[r2SCAN+rVV10] orthorhombic antipolar HfO2 (space group No. 61, Pbca) containing calcium on 6.25% of its cation sites and charge-balancing oxygen vacancies on 3.12% of its O sites, clamped to the polar phase's (111) plane at +2% biaxial strain, in its own lowest orientation, one quasi-random Hf30Ca2O62 cell: mean atomic charge of Ca from Bader analysis = 1.59 e, mean atomic charge of Hf from Bader analysis = 2.73 e, mean atomic charge of O from Bader analysis = -1.37 e